Calculated properties

Crystal	Symmetry	Case	Theory	Remark	Result	experiment
Mg₅Zn₂O₇	R3̄m	+4.5% [112̄0] uniaxial strain, lateral dimensions fixed	DFT-PBEsol	-	average nearest-neighbour interatomic distance 2.111 Å; shortest Mg–neighbor distance in the first coordination shell 2.105 Å; distance from magnesium to the furthest atom in its first coordination sphere 2.164 Å	-
CuGaI₄	P2/m	-	r2SCAN+D3(BJ)	-	calculated E_gap 0.00 eV	-
K₅NCl₂	P4/mmm	-	revPBE	-	calculated E_gap 0.00 eV	-
L12 Pt3Fe	Pm-3m	-	MACE-MPA-0 (machine-learned potential)	not the ground state	shear modulus (VRH average) 99.54 GPa; Hill Young's modulus EH 263.4 GPa; single-crystal elastic constant C11 346.9 GPa; single-crystal elastic constant C12 198.1 GPa; single-crystal elastic constant C44 121.0 GPa; isotropic Poisson ratio (VRH) 0.323	-
YScP₂	P4/mmm	-	DFT-PBEsol	-	E_f -1.56 eV atom⁻¹	-
TiMo₃Co₈	P4̄m2	+2% (001) biaxial strain	DFT-PBEsol	-	electronic DOS in a window of about ±0.4 eV centered on the Fermi energy 1.611 states/eV per atom; spin polarization near the Fermi level -13.01 %; maximum site-projected spin moment 0.594 μ_B; direction-averaged in-plane stress σip (positive for tension) 7.912 GPa	-
WS3	P21/c	-	HSE06@PBE	doubtful: the k-mesh, or the interpolation on it, may be too coarse	calculated E_gap 1.46 eV	-
Li₂CaSnO₄	P3̄m1	-	PBE+D3(BJ)	-	unit-cell edge length a 3.223 Å; lattice constant c 11.44 Å; crystal density 3.820 g/cm^3; average nearest-neighbour interatomic distance 2.091 Å	-
Hf₂ZrMoN₄	P4mm	under 2 GPa	MACE-MPA-0 (machine-learned potential)	-	mean atomic volume 11.5 Å³ per atom	-
Al₂PAs	R3m	+2.4% (0001) biaxial strain	HSE06@PBE	-	calculated lowest direct bandgap 2.528 eV	-
Cs₄Br₃Cl	Im3̄m	-	DFT-PBEsol	-	mean atomic volume 37.1 Å³ per atom	-
CsRb₃Se₆	Cm	-3% (001) biaxial strain	DFT-PBEsol	-	distance from rubidium to the furthest atom in its first coordination sphere 4.041 Å; out-of-plane strain normal to (001) 3.046 %	-
In₃GaP₃As	Pmm2	+2.4% biaxial strain parallel to (001), zero out-of-plane strain	DFT-PBEsol	-	strain energy per atom 11.82 meV/atom; direction-averaged in-plane stress σip (positive for tension) 3.211 GPa	-
TaNb₅As₂P₄	Imm2	+0.5% strain applied along the [001] axis	DFT-PBEsol	-	distance from tantalum to the furthest atom in its first coordination sphere 2.543 Å; mean transverse strain ε_trans -0.131 %	-
Ag₃CuNi₂Sn₂	Amm2	-	DFT-PBE	doubtful: it includes the strain energy of another functional's geometry	E_f 0.08 eV atom⁻¹	-
InGaPSb	R3m	-	DFT-PBEsol	-	electronic DOS in a window of about ±0.2 eV centered on the Fermi energy 0.157 states/eV per atom; average Fermi velocity 3.681 10⁵ m/s	-
In₆PAs₅	P3m1	-	DFT (LDA)	-	shear modulus (VRH average) 28.06 GPa; Hill Young's modulus EH 73.02 GPa; single-crystal elastic constant C11 104.5 GPa; single-crystal elastic constant C12 42.76 GPa; single-crystal elastic constant C13 36.09 GPa; single-crystal elastic constant C33 111.6 GPa	-
Ca₂ZrTiO₄S₂	I4mm	-	DFT-PBE	doubtful	mh* (harmonic average over directions) 1.017 m0	-
FePd₂Pt	Pmmm	+1.6% strain applied along the [010] axis	DFT-PBEsol	-	distance from platinum to the furthest atom in its first coordination sphere 2.743 Å; mean transverse strain ε_trans -0.599 %	-
AlInAs₂	P3m1	-	DFT-PBEsol	-	mean atomic volume 23.6 Å³ per atom	-
Ba₂SnTiO₆	P4/mmm	under 3 GPa	DFT-PBEsol	-	mean atomic volume 13.1 Å³ per atom	-
6H-ZnS	-	-1.5% (0001) biaxial strain	GLLB-SC	-	me* 0.20 m0	unstrained ZnS (phase not stated): electron mass 0.28 m_e (at Γ)
Ir₂AlSi₂	P3̄m1	-	TPSS	-	electronic DOS in a window of about ±0.2 eV centered on the Fermi energy 0.209 states/eV per atom	-
InGaPAs	P-4m2	+1.5% biaxial strain in the (001) plane, other dimensions held	GFN1-xTB (tight binding)	without LO-TO splitting	ω_max(Γ) 332 cm-1	-